{"formula": "AgCuF₃", "sg": "No. 74", "xc": "DFT (r2SCAN)", "maximum magnetic moment on an individual atom [Bohr magnetons]": 0.77, "J_s [T]": 0.19, "magnitude of the spin polarization at the Fermi level [%]": 100, "energy gain of the FM state over the most stable alternative spin configuration [meV per magnetic atom]": 20.5}